Computed values

Task: estimate the binary-encounter-Bethe (BEB) theory on G0W0 levels//ωB97X-D3(BJ) result for gaseous SbCl3(NMe3) (name: trichloro(trimethylamine)antimony) (remark: not checked against measurements).
Answer: electron-impact total ionization cross section (TICS) at 70 eV 26.5 Å², electron-impact total ionization cross section (TICS) at 100 eV 25.3 Å², electron-impact total ionization cross section (TICS) at 200 eV 19.5 Å², electron-impact total ionization cross section (TICS) at 500 eV 11.1 Å² and electron-impact total ionization cross section (TICS) at 1000 eV 6.68 Å²

Q: What does binary-encounter-Bethe (BEB) theory on Hartree-Fock orbitals with an ωB97M-V threshold give for gaseous TaCl4(Me-amd) (name: tetrachloro(N,N'-dimethylacetamidinato)tantalum) (remark: not checked against measurements)?
A: The electron-impact total ionization cross section (TICS) at 70 eV is 28.9 Å², the electron-impact total ionization cross section (TICS) at 100 eV is 28.2 Å², the electron-impact total ionization cross section (TICS) at 200 eV is 22.4 Å², the electron-impact total ionization cross section (TICS) at 500 eV is 13.1 Å² and the electron-impact total ionization cross section (TICS) at 1000 eV is 7.95 Å².

Task: estimate the binary-encounter-Bethe (BEB) theory on G0W0 levels//ωB97X-D3(BJ) result for gaseous GeMe(OMe) (name: methoxo(methyl)germanium) (remark: not checked against measurements).
Answer: electron-impact total ionization cross section (TICS) at 70 eV 11.9 Å², electron-impact total ionization cross section (TICS) at 100 eV 11.5 Å², electron-impact total ionization cross section (TICS) at 200 eV 8.98 Å², electron-impact total ionization cross section (TICS) at 500 eV 5.22 Å² and electron-impact total ionization cross section (TICS) at 1000 eV 3.15 Å²

Q: What does binary-encounter-Bethe (BEB) theory on G0W0 levels//ωB97X-D3(BJ) give for gaseous SiCl2(OMe2) (name: dichloro(dimethyl ether)silicon) (remark: not checked against measurements)?
A: The electron-impact total ionization cross section (TICS) at 70 eV is 18.4 Å², the electron-impact total ionization cross section (TICS) at 100 eV is 17.6 Å², the electron-impact total ionization cross section (TICS) at 200 eV is 13.7 Å², the electron-impact total ionization cross section (TICS) at 500 eV is 7.87 Å² and the electron-impact total ionization cross section (TICS) at 1000 eV is 4.73 Å².